Ti_Al at the Al-terminated θ-CuAl2(001)/TiN(001) coincidence interface, most stable site, one solute atom per 0.72 nm², matched at 1:4 surface cells, rotated by 0°, TiN strained by 0.3% and 0.3%
functional: r2SCAN
remark: an idealized interface, with no sites tried inside the TiN
nearest N neighbor distance of the Ti solute: 2.02 Å
nearest Cu neighbor distance of the Ti solute: 2.54 Å
QTAIM charge of the Ti solute: 1.16 e
Hirshfeld magnetic moment of the Ti solute: 0.00 μ_B
Voronoi volume VV of solute Ti: 15.5 Å3